Computed values

With r2SCAN, we obtain for an O atom (of a hydroxyl; neighbours Zn at 2.01 Å (which has 4 O), In at 2.10 Å (5 O), In at 2.54 Å (6 O); H at 0.997 Å; 1.0 Å from the defect) at interstitial H (charge +1; as a hydroxyl; nearest metals Zn at 2.3 Å, Zn at 2.5 Å, In at 2.8 Å, In at 2.8 Å and In at 3.0 Å) in amorphous In-Zn mixed oxide with a molar In-to-Zn ratio of 1:3 (remark: not checked against measurements; a learned potential made the glass; includes a lasting rearrangement of the glass; without the cell's charged background, about 0.2 eV higher per unit of positive charge; with the core hole its sign may differ) an initial-state O 1s binding-energy shift (relative to its element's mean in the defect-free film) of 0.36 eV and an initial-state O 1s binding-energy shift (relative to the same atom without the defect) of 0.62 eV.
Calculations on the recoil ejection of Cl from the surface of clean amorphous InGaZnO4 after addition of HCl at 3.4 nm⁻² (single recoil event of 4.921 eV, Cl knocked outward at 0° to the surface normal, starting 0.01 Å below the highest atom, 1 Cl-In bond to the substrate, 1.16 nm² supercell at 0 K) with r2SCAN molecular dynamics (remark: the fragment may still share charge with the slab where its flight was stopped; a learned potential made the glass) yield a rise of the Cl (at 10.3 fs) of 0.52 Å, a rise of the Cl (at 20.8 fs) of 1.00 Å, a rise of the Cl (at 34.3 fs) of 1.55 Å, a rise of the Cl (at 47.8 fs) of 2.02 Å, a rise of the Cl (at 64.3 fs) of 2.53 Å and a rise of the Cl (at 82.3 fs) of 3.02 Å.
With TASK on r2SCAN geometries, we obtain for BP (F-43m) with C on 1.56% of the B sites (6.7×10²⁰ cm⁻³) (periodic array of neutral dopants, at the undoped r2SCAN lattice, no spin-orbit coupling) (remark: not checked against measurements) a dopant scattering potential for electrons (rms matrix element times cell volume, between states 0.69 Å⁻¹ apart and 0.04 eV from the band edge) of 76 eV Å³.
With PBEsol, we obtain for an individual Pd atom on an uncovered ZrN(100) substrate (unreacted with the surface) (remark: the same calculation in r2SCAN+rVV10 missed its lab check) a binding energy against the free atom (positive if bound) of 3.33 eV.
Calculations on potassium at the zinc position in zinc(II) oxide (charge -1, no free-carrier scattering, averaged over directions) with PBEsol (partly with r2SCAN force constants) + T-matrix and Boltzmann transport (remark: the same calculation in r2SCAN missed its lab check on dopants that give free carriers; the defect's scattering is probably a little low) yield a threshold defect concentration (lowering the lattice thermal conductivity at 300 K by 10%) of 1.2e+19 cm⁻³ and a threshold defect concentration (lowering the lattice thermal conductivity at 300 K by 50%) of 2.3e+20 cm⁻³.
With LAK on r2SCAN geometries, we obtain for an H atom (neighbours Ga at 1.55 Å (which has 3 O); nearest O at 2.48 and 2.55 Å) at an O vacancy holding one H (charge -1; as H on metal; the missing O was bonded to 1 In and 2 Ga; nearest metals Ga at 1.6 Å, In at 1.7 Å, Ga at 2.1 Å, In at 3.5 Å and In at 3.6 Å) in a-In–Ga–Zn–O with cation ratio In:Ga:Zn = 4:1:1 (remark: such values missed their lab check, which had only other elements; a learned potential made the glass; it may ionize in a larger cell; metals trap two of the electrons, and in HSE06 such forms are almost never as stable as charge +1) a quadrupole coupling C_Q of ²H of 0.080 MHz and a field-gradient asymmetry η of 0.04.
Calculations on the band of the symmetric Ir-C stretch of CH bonded to two C and Ir (one mode per cell) at the reacting site after the step O-H* + Ir(MeCp)(chd) → O-Ir(chd)* + MeCpH (chd = 1,3-cyclohexadiene) on α-cristobalite SiO2(101) with 4.9 single silanols per nm² (1.6 nm² cell) with rev-vdW-DF2 (remark: such values missed their lab check in r2SCAN+rVV10; the product may have lower forms) yield a harmonic wavenumber of 415 cm-1.
With r2SCAN on HSE06 geometries, we obtain for a strontium dopant on a gallium site (Sr_Ga) in alpha-GaN (q = +1, S = 1, approx. Cs point group) a net spin on all the Ga atoms of -0.05 electrons, a net spin on all the N atoms of 1.96 electrons and a net spin on all the Sr atoms of 0.09 electrons.
Calculations on Ba/W co-substituted Pca2₁ ZrO2 (Ba on 3.12% of cation sites, W on 3.12% of cation sites) (cell and ions relaxed to zero stress, single Zr30BaWO64 SQS cell) with r2SCAN (remark: not checked against measurements; uncertain, as one strain is very soft) yield a Hill bulk modulus of 156 GPa and a Hill shear modulus of 91 GPa.
With PBEsol at r2SCAN's lattice, we obtain for a vacancy–phosphorus defect pair (V_Ge–P_Ge) in alpha-quartz GeO2 (charge -1, C1 symmetry, local vibrational mode: the 2nd highest of 6 found about its light atoms, mainly a stretch of O-P) (remark: its lab check passed, but had no case like this; further local modes may be missing; may lie within the host's longitudinal optical band) a harmonic wavenumber of 970 cm-1.
With harmonic transition-state theory on RPBE//rev-vdW-DF2, we obtain for the reaction Mo((CH3)3CN)2(N(CH3)2)2* → Mo((CH3)3CN)2(N(CH3)2)* + N(CH3)2* on Si-terminated tetragonal MoSi2(112) precovered with 4.8 CH3 per nm² (in-plane cell area 1.65 nm²) (remark: the surface itself rearranges; the layer rearranges into a higher form than its reference, and a lower one may exist; may be too fast, as any rise to the separated fragments isn't counted; the reactant is unbound in this method, so this means little) a log10 of the forward rate constant in s⁻¹ (200 °C) of -49.1, a log10 of the forward rate constant in s⁻¹ (300 °C) of -39.2 and a log10 of the forward rate constant in s⁻¹ (400 °C) of -32.3.
Calculations on a near-interface V_O for SiO2 on polar 4H-SiC faces, model 4 (5.1 Å into the amorphous SiO2 from interface 1, the Si face, (0001), of 4H-SiC against SiO2, total charge 0, reaction: Si-Si + a free H atom → Si• + H-Si, or a bridge of H) with r2SCAN (remark: one path at one site in one model; may include a change elsewhere in the stack; not checked against measurements) yield a reverse barrier of 2.39 eV.